Calculated properties

clean (110) surface of tungsten, reaction Ti(NMe2)4 → C8H23N4Ti* + H* (by C-H scission; Ti(NMe2)4 = tetrakis(dimethylamido)titanium), slab cell with a surface area of 1.13 nm² by r2SCAN+rVV10 => Bader charge of the reacting W atom at the transition state 0.18 e, Bader charge of the reacting C atom at the transition state 0.16 e, Bader charge of the reacting H atom at the transition state -0.15 e